Simulation summary

formula, method, remark, electron barrier [eV], hole barrier [eV]
Sc₃RuC₄ on top of Si(111), r2SCAN with HSE06 band edges, this method failed its lab check, 0.54, 0.58
the interface of TiGe2(010) on Ge(001), hybrid DFT (HSE06), an idealized interface; the same calculation in r2SCAN failed its lab check, 0.59, 0.16
Pd₃Sn on top of GaN(0001̄), r2SCAN with HSE06 band edges, this method failed its lab check, 1.15, 2.00
Ti2Ga3 on CdSe(10-10), r2SCAN with HSE06 band edges, this method failed its lab check, -0.18, 1.60